Simulation summary

r²SCAN gives Ti<sub>4</sub>C<sub>2</sub>Se in Cmcm a spectral reflectance R(λ) at 450 nm of 42 %, a spectral reflectance R(λ) at 550 nm of 46 %, a spectral reflectance R(λ) at 633 nm of 51 % and a spectral reflectance R(λ) at 650 nm of 51 %.